G₀W₀@r2SCAN predicts that AlB2-type LuB₂ has a G0W0 electron lifetime at 2 eV of 5.5 fs, an inelastic mean free path (IMFP) of 2 eV electrons from G₀W₀ of 5.5 nm, an inelastic mean free path (IMFP) of 5 eV electrons from G₀W₀ of 2.5 nm, a hot-hole lifetime at 2 eV (G0W0) of 7.2 fs and an inelastic mean free path (IMFP) of 2 eV holes from G₀W₀ of 3.3 nm. G₀W₀@r2SCAN gives tetragonal Ag₃Sn [I4/mmm] a G0W0 electron lifetime at 2 eV of 13.7 fs, an inelastic mean free path (IMFP) of 2 eV electrons from G₀W₀ of 15.9 nm, an inelastic mean free path (IMFP) of 5 eV electrons from G₀W₀ of 3.8 nm, a hot-hole lifetime at 2 eV (G0W0) of 13.1 fs and an inelastic mean free path (IMFP) of 2 eV holes from G₀W₀ of 12.8 nm. G₀W₀@r2SCAN predicts that BiIrSe2 [R-3m] has a G0W0 electron lifetime at 2 eV of 9.2 fs, an inelastic mean free path (IMFP) of 2 eV electrons from G₀W₀ of 4.9 nm, an inelastic mean free path (IMFP) of 5 eV electrons from G₀W₀ of 2.0 nm, a hot-hole lifetime at 2 eV (G0W0) of 6.5 fs and an inelastic mean free path (IMFP) of 2 eV holes from G₀W₀ of 2.1 nm. G₀W₀@r2SCAN predicts that trigonal Cu₅Te₄ [P3m1] (start: r²SCAN) has a G0W0 electron lifetime at 2 eV of 11.4 fs, an inelastic mean free path (IMFP) of 2 eV electrons from G₀W₀ of 6.1 nm, a hot-hole lifetime at 2 eV (G0W0) of 4.3 fs, an inelastic mean free path (IMFP) of 2 eV holes from G₀W₀ of 0.8 nm and an inelastic mean free path (IMFP) of 5 eV electrons from G₀W₀ of 1.6 nm.